Calculated properties

1. Na2AlH5 (P4/mmm), under biaxial strain of +1.2% in the (110) plane: HSE06 computed smallest direct gap 3.195 eV, hole mass (harmonic mean over directions) 0.906 m_e, median energy of the optical transitions 8.255 eV, energy relative to the unstrained cell 0.491 meV/atom, mean in-plane stress, positive in tension 0.621 GPa
2. BeHgZn2Se4 (R3m), +1% uniaxial strain along [0001]: TPSS computed smallest direct gap 0.480 eV